{"compound": "CuTiGe", "space_group": "I4/mmm", "method": "SevenNet-0 (machine-learned potential)", "volume [Å3/atom]": 15.0}
{"compound": "InGaP2", "space_group": "Cmmm", "method": "DFT (r2SCAN)", "volume [Å3/atom]": 24.1}
{"compound": "NiAg3Al", "space_group": "Cm", "method": "DFT-PBEsol", "volume [Å3/atom]": 15.2}
{"compound": "Ga2Al3InN6", "space_group": "P1", "method": "DFT (r2SCAN)", "volume [Å3/atom]": 11.5}